Formula & Symmetry & Method & Remark & Mixing energy relative to WPd3 and WPt3 in the I4/mmm structure [meV atom⁻¹] \\
\hline
orthorhombic PtPd2W & Fmmm & HSE06 & doubtful: it includes the strain energy of another functional's geometry & -22.46 \\